First-principles data

Calculations on Sn substituting for Al (site 3 of 7) in TaNbAl6 [C2/m] (8.33% Sn) with DFT-PBE yield a density of states within about 0.4 eV of the Fermi level of 0.247 states/eV per atom.
Calculations on neutral V(Nb) in cubic columbium carbide (cell size N_atoms = 54) with DFT-r2SCAN yield a density of states within about 0.4 eV of the Fermi level of 0.313 states/eV per atom.
Calculations on N(O) in copper monoxide [#131] (25% N doping) with DFT-r2SCAN yield a density of states within about 0.4 eV of the Fermi level of 0.436 states/eV per atom.
Calculations on Ti2ZnSi [Pmmm] with AM05 yield a density of states within about 0.4 eV of the Fermi level of 0.749 states/eV per atom.
Calculations on HgPbS₂ [#123] with DFT-PBEsol yield a density of states within about 0.4 eV of the Fermi level of 0.228 states/eV per atom.
Calculations on TaWMo₂Se₈ [#187] with GFN1-xTB (tight binding) yield a density of states within about 0.4 eV of the Fermi level of 0.292 states/eV per atom.
With DFT-PBEsol, we obtain for NiSi2 [Fm-3m] a density of states within about 0.4 eV of the Fermi level of 0.269 states/eV per atom.
With PBE+D3(BJ), we obtain for As substituting for S (site 2 of 4) in W3MoS4Te4 [Pm] (1 in 8) a density of states within about 0.4 eV of the Fermi level of 0.276 states/eV per atom.
With WC, we obtain for Mg5Zn [P2/m] a density of states within about 0.4 eV of the Fermi level of 0.361 states/eV per atom.
With DFT-PBEsol, we obtain for Hf₃WSi₈ [#38] a density of states within about 0.4 eV of the Fermi level of 0.406 states/eV per atom.
Calculations on nickel antimonide sulfide [#198] with DFT-r2SCAN yield a density of states within about 0.4 eV of the Fermi level of 0.452 states/eV per atom.
Calculations on Ti4Si3Ge [Pmmm] with DFT-PBE yield a density of states within about 0.4 eV of the Fermi level of 0.620 states/eV per atom.
Calculations on Ta₂AgAl₅ [#123] with revPBE yield a density of states within about 0.4 eV of the Fermi level of 0.523 states/eV per atom.
With DFT (LDA), we obtain for In(Sn) (next to 4 Ge) in Sn₂SiGe₃ [#156] (1/8 substitution) a density of states within about 0.4 eV of the Fermi level of 0.137 states/eV per atom.
With DFT-PBEsol, we obtain for ScCoSn [#69] a density of states within about 0.4 eV of the Fermi level of 0.970 states/eV per atom and a largest spin moment on one atom of 0.001 μB.
With LAK, we obtain for neutral V(Ta) in Be₂YTaSi₂ [#164] (cell size N_atoms = 24) a density of states within about 0.4 eV of the Fermi level of 0.279 states/eV per atom.